Computed values

When the gas-phase reaction Hf(OEt)4 + H2S → Hf(OEt)3(SH) + EtOH is calculated with ωB97M-V//PBE0-D3(BJ) (remark: not checked against measurements), the reaction enthalpy ΔH$_r$ at T = 298 K is 34.1 kJ/mol, the Gibbs energy change on reaction at 298 K and 1 bar is 32 kJ/mol, the Gibbs energy change on reaction at 500 K and 1 bar is 28 kJ/mol and the Gibbs energy change on reaction at 700 K and 1 bar is 24 kJ/mol.

We ran PBE0-D3(BJ) on the gas-phase reaction ScMe3 + H2O → ScMe2(OH) + CH4 (remark: not checked against measurements) and found that its reaction enthalpy ΔH$_r$ at T = 298 K is -192.0 kJ/mol and its entropy of reaction at 298 K and 1 bar is -21 J/(mol K).

When the gas-phase addition reaction of OsO$_4$ with H$_2$ giving OsO$_2$(OH)$_2$ is calculated with PW6B95-D3(BJ)//ωB97X-D3(BJ) (remark: not checked against measurements), the enthalpy change of the reaction at 298 K is -131.3 kJ/mol.

We ran r2SCAN-D4//ωB97X-D3(BJ) on the gas-phase oxidative addition of CH$_4$ to RhCl(CO) to form RhH(CH$_3$)Cl(CO) (remark: the same calculation in ωB97M-V missed its lab check on transition metals' reaction enthalpies) and found that its enthalpy change of the reaction at 298 K is -88.9 kJ/mol.

We ran rev-vdW-DF2//PBE0-D3(BJ) on the gas-phase reaction Al(EtCp) → AlH + cyclo[C(CHCH3)CHCHCHCH] (remark: not checked against measurements) and found that its reaction enthalpy Δ$_r$H at T = 298 K is 269.4 kJ/mol.

When the gas-phase reaction Zr(NHtBu)(NMe2)3 → Zr(NH2)(NMe2)3 + Me2C=CH2 is calculated with ωB97M-V//PBE0-D3(BJ) (remark: not checked against measurements), the reaction enthalpy ΔH$_r$ at T = 298 K is 69.9 kJ/mol, the Gibbs energy change on reaction at 298 K and 1 bar is 10 kJ/mol, the Gibbs energy change on reaction at 500 K and 1 bar is -33 kJ/mol and the Gibbs energy change on reaction at 700 K and 1 bar is -76 kJ/mol.

When the gas-phase reaction Al(CH3CH(CH2)CH3)2(hfac) → Al(CF2C(O)CHC(CF3)O)(CH3CH(CH2)CH3) + CH3CH(CH2F)CH3 (hfac: hexafluoroacetylacetonate) is calculated with r2SCAN+rVV10//PBE0-D3(BJ) (remark: not checked against measurements), the reaction enthalpy Δ$_r$H at T = 298 K is 117.9 kJ/mol.

We ran PW6B95-D3(BJ)//ωB97X-D3(BJ) on the insertion reaction InCl$_3$ + SiH$_2$ → In(SiH$_2$Cl)Cl$_2$ in the gas phase and found that its enthalpy change of the reaction at 298 K is -259.6 kJ/mol.

When the gas-phase reaction cyclo[CH(CH3)CH2CH2CH2CH2] → cyclo[C(CH3)CH2CH2CH2CH2] + H is calculated with CCSD(T)//PBE0-D3(BJ) (remark: not checked against measurements), the reaction enthalpy Δ$_r$H at T = 298 K is 396.7 kJ/mol.

We ran r2SCAN+rVV10//PBE0-D3(BJ) on the gas-phase reaction Nb((CH3)3CN)(N(CH3)2)3 → NbH((CH3)3CN)(N(CH3)2)2 + CH3NCH2 (remark: not checked against measurements) and found that its reaction enthalpy Δ$_r$H at T = 298 K is 187.0 kJ/mol.

We ran CCSD(T)//PBE0-D3(BJ) on the gas-phase reaction HfCl3(OMe) → HfHCl3 + HCHO (remark: not checked against measurements) and found that its reaction enthalpy ΔH$_r$ at T = 298 K is 295.4 kJ/mol.

When the gas-phase reaction Rh(CH2CHCH2)(CO)2 → Rh(CO)2 + CH2CHCH2 is calculated with CCSD(T)//PBE0-D3(BJ) (remark: not checked against measurements; the program warned about an electronic state), the reaction enthalpy Δ$_r$H at T = 298 K is 340.1 kJ/mol.

When the gas-phase reaction SiMe3(NEt2) + H2O → SiMe3(OH) + HNEt2 is calculated with CCSD(T)//PBE0-D3(BJ) (remark: not checked against measurements), the reaction enthalpy ΔH$_r$ at T = 298 K is -47.0 kJ/mol.

We ran optB88-vdW//PBE0-D3(BJ) on the gas-phase reaction SiI3CH2CHCH2 → CH2CHCH2I + SiI2 (remark: not checked against measurements) and found that its reaction enthalpy Δ$_r$H at T = 298 K is 229.3 kJ/mol.

When the insertion reaction SiHCl$_3$ + SiF$_2$ → SiHF$_2$SiCl$_3$ in the gas phase is calculated with CCSD(T)//ωB97X-D3(BJ), the enthalpy change of the reaction at 298 K is -113.5 kJ/mol.

We ran ωB97M-V//PBE0-D3(BJ) on the gas-phase reaction cyclo[CH2CHCHCH2CHCHCHCH] → cyclo[CH2CHCHCHCHCHCHCH] + H and found that its reaction enthalpy Δ$_r$H at T = 298 K is 315.0 kJ/mol.